Ga2CaBa2As4 (C2/m) | HSE06 | calculated lowest direct bandgap 0.60 eV | calculated Eg^SOC 0.51 eV | calculated direct gap Eg,dir with spin-orbit coupling included 0.60 eV
In3SeF7 (P3m1) | HSE06 | calculated lowest direct bandgap 3.96 eV | calculated Eg^SOC 3.79 eV
DyNdLi2O2Se2 (P4mm) | r2SCAN (remark: 4f levels left out) | calculated lowest direct bandgap 3.15 eV
FrN3H8 (C222_1) | HSE06 | calculated lowest direct bandgap 3.38 eV | calculated Eg^SOC 3.38 eV | calculated direct gap Eg,dir with spin-orbit coupling included 3.38 eV
MnAg2GeS4 (Pna2_1) | HSE06 | calculated lowest direct bandgap 2.33 eV
Nb2ErRb3O8 (P-3m1) | HSE06 (remark: 4f levels left out) | calculated lowest direct bandgap 6.07 eV
BiTe2Br4 (P-1) | HSE06 | calculated lowest direct bandgap 1.42 eV | calculated Eg^SOC 1.42 eV | calculated direct gap Eg,dir with spin-orbit coupling included 1.44 eV
CeKBr4 (C2/m) | HSE06 | calculated lowest direct bandgap 4.31 eV
C28H26N2O4Ti (C2) | HSE06 | calculated lowest direct bandgap 2.83 eV | calculated Eg^SOC 2.79 eV
BaAg2PbCl6 (R3) | HSE06 | calculated lowest direct bandgap 4.18 eV | calculated Eg^SOC 3.44 eV | calculated direct gap Eg,dir with spin-orbit coupling included 3.61 eV
LiBe2PH2 (P21/m) | HSE06 | calculated lowest direct bandgap 4.22 eV | calculated Eg^SOC 3.80 eV
UNdBa2O6 (C2/m) | HSE06 (remark: 4f levels left out) | calculated lowest direct bandgap 3.90 eV
C6H4Br2S (P2_1/c) | r²SCAN+rVV10 | calculated lowest direct bandgap 2.74 eV
CuLi4At5 (R3m) | r²SCAN+rVV10 | calculated lowest direct bandgap 1.49 eV | calculated Eg^SOC 1.08 eV | calculated direct gap Eg,dir with spin-orbit coupling included 1.08 eV
CaSc2HfO6 (R3) | HSE06 | calculated lowest direct bandgap 6.41 eV | calculated Eg^SOC 6.31 eV | calculated direct gap Eg,dir with spin-orbit coupling included 6.39 eV
VCuAg2Te4 (P-42m) | GW (G0W0 from r²SCAN) | calculated lowest direct bandgap 1.30 eV | QP weight at the VBM 0.74 | CBM quasiparticle weight Z 0.65 | calculated Eg^SOC 1.04 eV | calculated direct gap Eg,dir with spin-orbit coupling included 1.30 eV
lucabindiite (KAs4O6Cl) | HSE06 | calculated lowest direct bandgap 4.84 eV | calculated Eg^SOC 4.67 eV
Cu7BaK3S6 (C2/m) | r2SCAN | calculated lowest direct bandgap 0.36 eV
Zr2La2O5Se2 (I4/mmm) | HSE06 | calculated lowest direct bandgap 2.76 eV | calculated Eg^SOC 2.59 eV | calculated direct gap Eg,dir with spin-orbit coupling included 2.59 eV
Tm2Ba3O5F2 (I4/mmm) | HSE06 (remark: 4f levels left out) | calculated lowest direct bandgap 5.26 eV
LiRbGeF6 (P312) | HSE06 | calculated lowest direct bandgap 8.76 eV | calculated Eg^SOC 8.71 eV
C11H12ClFN2O2 (P-1) | r²SCAN+rVV10 | calculated lowest direct bandgap 3.04 eV
C15H6CuN7S (Pmn21) | r²SCAN+rVV10 | calculated lowest direct bandgap 0.90 eV
CaNiO3 (P63/mmc) | HSE06 | calculated lowest direct bandgap 3.12 eV | calculated Eg^SOC 2.85 eV